When the gas-phase reaction CoCl3 → CoCl2 + Cl is calculated with a collision-limit estimate on ωB97M(2)//PBE0-D3(BJ) (remark: not checked against measurements), the upper limit of log10 k∞ (k∞ in s⁻¹) at 200 °C is -5.0, the upper limit of log10 k∞ (k∞ in s⁻¹) at 300 °C is -1.4 and the upper limit of log10 k∞ (k∞ in s⁻¹) at 400 °C is 1.1. We ran RPBE//r2SCAN+rVV10 on the reaction GeCl2(g) + H* → GeHCl2* (insertion in a surface bond) at a surface Ge atom next to Ge on H-covered Si(001)-2×1 (2.36 nm² cell) (remark: not checked against measurements) and found that its pre-reaction adsorption energy (negative = energetically favorable) is 0.28 eV and its E_rxn of the product vs. separated reactants is -0.32 eV. We ran CCSD(T)//ωB97X-D3(BJ) on the gas-phase dissociative electron attachment e⁻ + PH2(NMe2) → PH(NMe2) + H⁻ (remark: not checked against measurements) and found that its thermodynamic threshold (T = 0 K) is 2.42 eV. When a Ga atom (neighbours O at 1.79, 1.86, 1.91 and 1.93 Å; nearest metal Zn at 2.88 Å; 3.27 Å from the defect) at interstitial H (charge 0; as H on metal; nearest metals Zn at 1.7 Å, Zn at 2.0 Å, In at 3.1 Å, Ga at 3.1 Å and Zn at 3.3 Å) in amorphous In-Ga-Zn-O (In:Ga:Zn = 2:1:2) is calculated with DFT (r2SCAN) (remark: a learned potential made the glass; the structure isn't a minimum in HSE06; this method's Ga and In couplings were 30 to 70% too small in two measured radicals; the isotropic part lacks core polarization; this form is never the stable one in HSE06), the isotropic ⁶⁹Ga hyperfine interaction A_iso is -32.6 MHz, the ⁶⁹Ga principal hyperfine coupling (smallest in magnitude) is -31.6 MHz, the ⁶⁹Ga HFC tensor principal value of intermediate magnitude is -32.5 MHz and the ⁶⁹Ga hyperfine coupling Azz (largest-magnitude principal value) is -33.7 MHz. When the aqueous cleavage of the Zr-N bond of Zr(OH)3-NH2 (a cluster model of the oxidised surface of a nitride of Zr) by water (3 further explicit waters, in pure water, hydrolysis) is calculated with r2SCAN-D4/SMD//B3LYP-D4 (remark: this method missed its lab check; the metal has fewer neighbors than in many solids, so may react far more easily than its film; the metal may hold too few waters; ωB97M-V's barriers on metals are below measured ones), the Gibbs energy of activation at 25 °C taken as the largest increase from the reactants or any preceding minimum is 43.4 kJ/mol and the log10 of the pseudo-first-order Eyring rate constant per bond in s⁻¹ at 25 °C in pure water is 5.2. We ran RPBE on r2SCAN+rVV10 geometries on a wurtzite Al0.67Sc0.33N(0001) thin-film capacitor with its top and bottom Pt(111) electrodes shorted together (8 cation planes thick, ordered alloy with zigzag chains of the rarer cation, at +2% biaxial strain, fcc Pt strained to fit the film, abrupt single-domain model) (remark: the same calculation in r2SCAN+rVV10 missed its lab check; includes any change in the interface's bonding) and found that its change in electron Schottky barrier height on polarization reversal (P away from minus toward the electrode) is -0.10 eV. When O-site vacancy in the amorphous phase of InGaZnO4 (N = 168 atoms, sample 1) is calculated with HISS + transition-state theory with r2SCAN prefactors (remark: a learned potential made the glass; not checked against measurements; the highest saddle's energy is only estimated), the log10 diffusion coefficient (cm²/s) of the defect with charge +2 at T = 100 °C is -24.1, the log10 diffusion coefficient (cm²/s) of the defect with charge +2 at T = 200 °C is -19.3, the log10 diffusion coefficient (cm²/s) of the defect with charge +2 at T = 300 °C is -16.1 and the log10 diffusion coefficient (cm²/s) of the defect with charge +2 at T = 400 °C is -13.9. We ran ωB97X-D3(BJ) on gaseous Ga(allyl)3⁺ (doublet, cation of: tris(allyl)gallium) and found that its Ga partial atomic charge (Hirshfeld) is 0.53 e, its least positive Hirshfeld charge on one allyl ligand is 0.06 e, its most positive Hirshfeld charge on one allyl ligand is 0.34 e, its Hirshfeld spin on Ga is 0.07, its lowest Hirshfeld spin population on one allyl ligand is 0.03 and its highest Hirshfeld spin population on one allyl ligand is 0.73. When a single gas-phase pair of neutral Be and C atoms (state: lowest found, energy reference: free atoms) is calculated with scalar-relativistic Hartree-Fock (remark: not checked against measurements), the E_int at R = 0.6 Å is 50.33 eV, the E_int at R = 0.7 Å is 33.49 eV, the E_int at R = 0.8 Å is 22.45 eV, the E_int at R = 0.9 Å is 14.77 eV, the E_int at R = 1 Å is 9.458 eV and the E_int at R = 1.1 Å is 4.558 eV. We ran r2SCAN+rVV10 on a single Cu adatom on Mo(110) with Cr in a quarter of its top layer (remark: not checked against measurements; the added element's arrangement is assumed) and found that its lowest hopping diffusion barrier is 0.317 eV. We ran ωB97M-V//ωB97X-D3(BJ) on gaseous GeMe2F (name: fluorodimethylgermanium) and found that its √⟨r²⟩ of the orbital emptied upon vertical ionization is 1.7 Å. We ran hybrid DFT (HSE06) on Fe on the B site (Fe(B)) in zinc blende BP (F-43m) (remark: this method missed its lab check on levels) and found that its zero-phonon transition energy for electron capture by the q = +1 defect is 1.39 eV.